Calculated properties

TiVGe₂ [Cmmm, no. 65], on the lattice of HfTiGe2
functional: DFT-PBE
density of states within about 0.2 eV of the Fermi level: 0.910 states/eV per atom
mean Fermi velocity: 2.559 10⁵ m/s

RuCoNiSi6 [I4mm]
functional: TPSS
density of states within about 0.2 eV of the Fermi level: 0.389 states/eV per atom

ZrSi₃C₂Ge₂ [P3m1, no. 156], at 6 GPa
functional: rSCAN
density of states within about 0.2 eV of the Fermi level: 0.386 states/eV per atom

Ga4N3As [P3m1]
functional: DFT (LDA)
remark: doubtful
density of states within about 0.2 eV of the Fermi level: 0.106 states/eV per atom

Al₂GaPt₂ [P3m1, no. 156]
functional: DFT-PBEsol
density of states within about 0.2 eV of the Fermi level: 0.175 states/eV per atom

CuCoSi₂ [Pmc2₁, no. 26], -1% biaxial strain in the (001) plane
functional: WC
density of states within about 0.2 eV of the Fermi level: 0.295 states/eV per atom

Ag3Sb [Pmm2]
functional: DFT-PBEsol
density of states within about 0.2 eV of the Fermi level: 0.275 states/eV per atom

CoGe (cobalt monogermanide) [F4̄3m, no. 216]
functional: DFT-PBE
density of states within about 0.2 eV of the Fermi level: 0.671 states/eV per atom
mean Fermi velocity: 4.829 10⁵ m/s
energy relative to the P213 structure: 694.7 meV/atom

C11b niobium disilicide, -0.5% biaxial strain in the (001) plane
functional: DFT-PBE
density of states within about 0.2 eV of the Fermi level: 0.314 states/eV per atom
mean Fermi velocity: 6.642 10⁵ m/s
energy relative to the unstrained cell: 0.947 meV/atom
mean in-plane stress, positive in tension: -1.835 GPa

Ni₂YSi₂ [I4/mmm, no. 139], +1.6% uniaxial strain along [100]
functional: DFT (LDA)
density of states within about 0.2 eV of the Fermi level: 0.595 states/eV per atom

Pt₂DySi₂ [P4/nmm, no. 129]
functional: DFT (r2SCAN)
density of states within about 0.2 eV of the Fermi level: 1.509 states/eV per atom
spin polarisation near the Fermi level: -74.49 %
largest spin moment on one atom: 4.673 μB

ReTaS₂Se₂ [P3m1, no. 156]
functional: DFT (LDA)
density of states within about 0.2 eV of the Fermi level: 0.710 states/eV per atom

WTaS₄ [P6̄m2, no. 187]
functional: DFT (r2SCAN)
density of states within about 0.2 eV of the Fermi level: 0.373 states/eV per atom

Ag₂LiF₆ [P321, no. 150]
functional: PBE+D3(BJ)
density of states within about 0.2 eV of the Fermi level: 0.447 states/eV per atom

MoCoSi₄ [Cmmm, no. 65]
functional: DFT-PBEsol
density of states within about 0.2 eV of the Fermi level: 0.607 states/eV per atom
spin polarisation near the Fermi level: 5.37 %
shear modulus (Hill average): 80.10 GPa
Young's modulus (Hill average): 210.8 GPa
largest spin moment on one atom: 0.472 μB

CrNbTiN₃ [P3m1, no. 156]
functional: DFT-PBEsol
density of states within about 0.2 eV of the Fermi level: 0.408 states/eV per atom
spin polarisation near the Fermi level: -10.49 %
largest spin moment on one atom: 2.218 μB

BiAuCs₂I₆ [P4/mmm, no. 123]
functional: SCAN
remark: doubtful
density of states within about 0.2 eV of the Fermi level: 0.201 states/eV per atom

Ta₃Ge₄Si₂ [C222, no. 21], -1% uniaxial strain along [001]
functional: DFT-PBEsol
density of states within about 0.2 eV of the Fermi level: 0.368 states/eV per atom
energy relative to the unstrained cell: 2.087 meV/atom
uniaxial stress, positive in tension: -4.363 GPa

PdGe [P63/mmc], started as NiAs type
functional: DFT-PBEsol
density of states within about 0.2 eV of the Fermi level: 0.401 states/eV per atom
mean Fermi velocity: 8.355 10⁵ m/s

NbCrS₄ [P6̄m2, no. 187], -0.5% biaxial strain in the (0001) plane
functional: rev-vdW-DF2
remark: doubtful
density of states within about 0.2 eV of the Fermi level: 0.456 states/eV per atom
energy relative to the unstrained cell: 0.664 meV/atom
mean in-plane stress, positive in tension: -1.220 GPa

3R-niobium disulfide
functional: PBE+D3(BJ)
density of states within about 0.2 eV of the Fermi level: 0.859 states/eV per atom
mean Fermi velocity: 2.490 10⁵ m/s
shear modulus (Hill average): 31.58 GPa
Young's modulus (Hill average): 79.86 GPa
elastic constant C11: 184.9 GPa
elastic constant C12: 62.28 GPa

PtZrAs₂Br₂ [Pm, no. 6], on the lattice of ZrPtP2Br2
functional: r2SCAN+rVV10
remark: doubtful
density of states within about 0.2 eV of the Fermi level: 0.238 states/eV per atom

A15 Ta₃Ge
functional: revTPSS
density of states within about 0.2 eV of the Fermi level: 1.075 states/eV per atom

hexagonal close-packed palladium
functional: optB86b-vdW
density of states within about 0.2 eV of the Fermi level: 2.333 states/eV per atom
mean Fermi velocity: 2.452 10⁵ m/s
shear modulus (Hill average): 39.40 GPa
Young's modulus (Hill average): 110.4 GPa
elastic constant C11: 252.9 GPa
elastic constant C12: 178.7 GPa
observed: Pd (Fm-3m): Young's modulus = 117 GPa (cold worked); Pd (fcc, Fm-3m): shear modulus = 43.6 GPa